At the diffusion Monte Carlo on cohesion (with LDA's fixed nodes) level, AlO$_{3}$Sb (R$\bar{3}$) shows a cohesive energy by diffusion Monte Carlo of 5.31 eV per atom.
According to the RPA on formation and cohesion (on r2SCAN's orbitals), CaSb2F8 (C2/m) has a cohesive energy by the RPA of 4.00 eV per atom and a formation energy by the RPA of -2.83 eV per atom.